Computed values

At the r2SCAN+rVV10 shifted to the HSE06 gap level, monoclinic In2TeSe2 in C2/m shows an index of refraction for b-polarized light (589 nm) of 3.37, a refractive index along the a axis at 589 nm of 3.55 and a n(589 nm, E ⊥ ab) of 4.13. According to r2SCAN+rVV10 shifted to the HSE06 gap, orthorhombic Rb3Cl2F in Immm has a refractive index along the a axis at 589 nm of 1.54, an index of refraction for b-polarized light (589 nm) of 1.54 and a refractive index along the c axis at 589 nm of 1.55. According to r2SCAN shifted to the HSE06 gap + spin-orbit coupling, monoclinic Pb(SCN)2 in C2/c has a RI at 589 nm (19° from the c axis) of 2.04, a refractive index for 589 nm light polarised at an angle of 17° to the a-axis of 2.70 and an index of refraction for b-polarized light (589 nm) of 2.86. According to r2SCAN+U shifted to the HSE06 gap, Na2TlCrF8 in Cmmm has a refractive index along the a axis at 589 nm of 1.56, an index of refraction for b-polarized light (589 nm) of 1.46 and a refractive index along the c axis at 589 nm of 1.56. According to r2SCAN+rVV10 shifted to the HSE06 gap, monoclinic Sr2PbBiP in P2_1/m has an index of refraction for b-polarized light (589 nm) of 2.31, a refractive index along the c axis at 589 nm of 3.86 and a refractive index at 589 nm normal to the bc plane of 4.39. At the r2SCAN+rVV10 shifted to the HSE06 gap level, Tl2HgNpI6 in R3 shows a refractive index perpendicular to the c axis at 589 nm of 2.29 and a refractive index along the c axis at 589 nm of 2.36. At the r2SCAN shifted to the HSE06 gap level, rhombohedral KY(SO4)2 in R-3 shows a refractive index perpendicular to the c axis at 589 nm of 1.60 and a refractive index along the c axis at 589 nm of 1.61. According to r2SCAN+rVV10 shifted to the HSE06 gap, orthorhombic Ba2SnSb2 in Cmc2_1 has a refractive index along the a axis at 589 nm of 4.00, an index of refraction for b-polarized light (589 nm) of 3.87 and a refractive index along the c axis at 589 nm of 4.14. According to r2SCAN+rVV10 shifted to the HSE06 gap, rhombohedral Ge2SeI2 in R-3m has a refractive index perpendicular to the c axis at 589 nm of 5.08 and a refractive index along the c axis at 589 nm of 4.25. According to r2SCAN shifted to the HSE06 gap, orthorhombic KSO3Cl in Pnma has a refractive index along the a axis at 589 nm of 1.66, an index of refraction for b-polarized light (589 nm) of 1.58 and a refractive index along the c axis at 589 nm of 1.63. At the r2SCAN+rVV10 shifted to the HSE06 gap level, C16H15N3O4 in P-1 shows a RI at 589 nm (35° from the c axis) of 1.54, a n(589 nm) at 29° from the b axis of 1.95 and a refractive index for 589 nm light polarised at an angle of 39° to the a-axis of 2.16. At the r2SCAN shifted to the HSE06 gap level, PbFCl-type PrOCl in P4/nmm shows a refractive index perpendicular to the c axis at 589 nm of 2.03 and a refractive index along the c axis at 589 nm of 1.99. At the r2SCAN+rVV10 shifted to the HSE06 gap level, monoclinic Cs2Ca2NpS6 in C2/m shows a RI at 589 nm (6° from the c axis) of 2.62, a refractive index for 589 nm light polarised at an angle of 24° to the a-axis of 3.00 and a n(589 nm) at 20° from the b axis of 3.24. At the r2SCAN shifted to the HSE06 gap level, trigonal Cs2In4O7 in P-31m shows a refractive index perpendicular to the c axis at 589 nm of 2.04 and a refractive index along the c axis at 589 nm of 2.00. At the r2SCAN shifted to the HSE06 gap level, monoclinic BaPt4As6 in C2/c shows a refractive index for 589 nm light polarised at an angle of 13° to the a-axis of 4.72, an index of refraction for b-polarized light (589 nm) of 5.13 and a RI at 589 nm (14° from the c axis) of 5.30. According to r2SCAN+U shifted to the HSE06 gap, monoclinic Zn2NiSeO6 in C2/c has a refractive index along the a axis at 589 nm of 2.03, an index of refraction for b-polarized light (589 nm) of 2.07 and a n(589 nm, E ⊥ ab) of 2.07. According to r2SCAN+U shifted to the HSE06 gap, rhombohedral BiCrF6 in R-3 has a refractive index perpendicular to the c axis at 589 nm of 1.65 and a refractive index along the c axis at 589 nm of 1.67. According to r2SCAN+rVV10 shifted to the HSE06 gap, monoclinic Ag(O2)F2 in C2/m has a RI at 589 nm (37° from the c axis) of 1.49, a refractive index for 589 nm light polarised at an angle of 36° to the a-axis of 1.81 and an index of refraction for b-polarized light (589 nm) of 2.14. According to r2SCAN shifted to the HSE06 gap, orthorhombic ordered Ba0.5Ca0.5O in Pnma has a refractive index along the a axis at 589 nm of 1.94, an index of refraction for b-polarized light (589 nm) of 1.96 and a refractive index along the c axis at 589 nm of 1.92. According to r2SCAN+rVV10 shifted to the HSE06 gap, trigonal Li2ThSb2 in P-3m1 has a refractive index perpendicular to the c axis at 589 nm of 4.34 and a refractive index along the c axis at 589 nm of 3.61. At the r2SCAN+rVV10 shifted to the HSE06 gap level, monoclinic Na2ThTe3 in C2/m shows a n(589 nm, E ⊥ ab) of 2.79, an index of refraction for b-polarized light (589 nm) of 2.97 and a refractive index along the a axis at 589 nm of 2.99. At the r2SCAN+rVV10 shifted to the HSE06 gap level, C8H15N3S in P-1 shows a RI at 589 nm (34° from the c axis) of 1.61, a refractive index for 589 nm light polarised at an angle of 43° to the a-axis of 1.76 and a n(589 nm) at 29° from the b axis of 1.99. At the r2SCAN+U shifted to the HSE06 gap level, Cu2Ti3Nb(PO4)6 in R3 shows a refractive index perpendicular to the c axis at 589 nm of 1.81 and a refractive index along the c axis at 589 nm of 1.32. At the r2SCAN shifted to the HSE06 gap level, perovskite RbCuF3 in I4/mcm shows a refractive index perpendicular to the c axis at 589 nm of 1.63 and a refractive index along the c axis at 589 nm of 1.68.